First-principles data

| Compound | Symmetry | Case | Functional | Remark | Result |
|---|---|---|---|---|---|
| hydroxylated monoclinic ZrO2 (-111) facet with 4.5 μ-OH groups per nm² | - | C atom (bonded to 3 H and In; 3.5 Å above the adsorbate-free surface's top heavy atom) of intact adsorbed InMe3, adsorbed at an areal density of 0.75/nm² | r2SCAN on r2SCAN+rVV10 geometries | a bond of the surface opens | ground-state Bader charge of C -0.39 e; Bader atomic charge q(C) in the core-hole final state, hole charge counted -1.20 e; extra electrons in the adsorbate's Bader volumes with the core hole relative to the ground state (overestimate of charge transfer) 0.13 |
| quartz (silicon(IV) oxide) | P3_221 | substitutional N on the O site neighboring substitutional Hf on the Si site (NO–HfSi), charge +1, spin 1, about C1 symmetry, nucleus: Hf with 5 O at 1.88 to 2.86 Å and 1 N at 2.33 Å, part of the defect, 2.33 Å from the atom with the most spin | DD-PBE0 on HSE06 geometries | - | Voronoi atomic spin population ρ -0.021 electrons |
| O–O-preserving pathway for Hf–N cleavage by H2O2(aq) in a Hf(OH)3-NH2 cluster representing the oxidized surface of hafnium nitride | - | microsolvated by 3 extra waters, 1 mol/L etchant, metal binds the entering ligand first | r2SCAN-D4/SMD//B3LYP-D4 | this method missed its lab check; includes the metal's uptake of water; the metal may hold too few waters | relative Gibbs energy of IM3 (bond unbroken, new non-aqua ligand on the metal center, separated reactants = 0, 25 °C) -143.5 kJ/mol; Gibbs free energy of the fourth transition state (Hf-N bond cleavage) relative to the separated reactants at 25 °C -93.1 kJ/mol; relative free energy of the product complex (PC) at 25 °C, with the sum of the isolated reactants set to zero -122.9 kJ/mol |
| P6₃mc phase of ZnO with 1.39% of its zinc atoms replaced by boron (5.9×10²⁰ cm⁻³) | - | neutral dopants in a periodic supercell, undoped r2SCAN lattice parameters, without SOC | TASK on r2SCAN geometries | the same calculation in HSE06 missed its lab check | calculated carrier-induced bandgap shift at matched electron density (undoped host, uniform neutralising background) -0.029 eV; increase in the optical gap ΔE_g,opt (undoped host, equal electron density in jellium) 0.857 eV; electron optical effective mass (undoped host, same electron concentration, jellium background) 0.397 m_0; unscreened ħω_p (undoped host, same electron count, jellium background) 1.43 eV |
| HF-induced splitting of AlF2(H2O)-OAl(OH)2(H2O) (Al2O3 model cluster) at its Al–O bond under aqueous conditions | - | microsolvated by 3 extra waters, 1 mol/L etchant, metal binds the entering ligand first | ωB97M-V/C-PCM//B3LYP-D4 | this method missed its lab check; the change with temperature is unreliable; the metal has fewer neighbors than in many solids, so may react far more easily than its film; the metal may hold too few waters; ωB97M-V's barriers on metals are below measured ones; forms with a further bridge, which can be much lower, were left out | decadic logarithm of the Eyring–Polanyi rate per bond in s⁻¹ at 80 °C with etchant at 1 mol dm⁻³ 8.0 |
| zinc-blende CdTe | F-43m | Pd on Cd's site, net spin 3 μB at charge +1 and 2 μB at charge 0 | HISS | this method missed its lab check | E(+/0) - E_VBM 0.14 eV; E_CBM - E(+/0) 1.71 eV |
| parallel-stacked MgBr2 on top of SnSe2 with AbC CaB stacking | - | bottom-up stacking notation, uppercase anions, strained into a commensurate 1×1 cell | rev-vdW-DF2 | not checked against measurements; sensitive to the choice of valence shells | relative stacking energy (AbC AbC taken as zero) 60.59 meV per unit cell; interlayer distance between facing atomic planes 3.822 Å |
| a-HfO2/a-SiO2 interface with a nearby oxygen vacancy | - | 5.6 Å into the amorphous HfO2 from interface 2, total charge +1, reaction: H in the O vacancy → the vacancy + H on a nearby anion | r2SCAN + transition-state theory with a kT/h prefactor | one path at one site in one model; the products have a lower arrangement; not checked against measurements | decadic logarithm of the ZPVE-corrected rate constant of the reverse reaction in s⁻¹ at 125 °C 8.4; decadic logarithm of the ZPVE-corrected rate constant of the reverse reaction in s⁻¹ at 400 °C 10.5 |